Within r²SCAN on HSE06 geometries, the nitrogen-vacancy pair (NO–VAl) in θ-Al2O3 (charge -1, spin 1/2, on the Al site with 4 O at a mean 1.77 Å and the O site with 3 Al at a mean 1.79 Å, about C1 symmetry, nucleus: Al with 3 O at 1.74 to 1.78 Å and 1 N at 1.89 Å, 1.89 Å from the atom with the most spin) (remark: this charge is never the stable one; the isotropic part lacks core polarization) is found to have an isotropic ²⁷Al hyperfine coupling a of -17.7 MHz and an axial ²⁷Al hyperfine coupling b (A∥ = a + 2b) of 2.20 MHz. Within PBEsol on HSE06 geometries, the silicon-vacancy pair (SiAl–VN) in wurtzite AlN (space group P63mc) (charge -1, spin 1/2, about Cs symmetry, nucleus: Al with 3 N at 1.93 to 1.95 Å, 2.71 Å from the atom with the most spin, mean of 2 alike) (remark: the isotropic part lacks core polarization) is found to have an isotropic ²⁷Al hyperfine coupling a of 296 MHz and an axial ²⁷Al hyperfine coupling b (A∥ = a + 2b) of 16.4 MHz.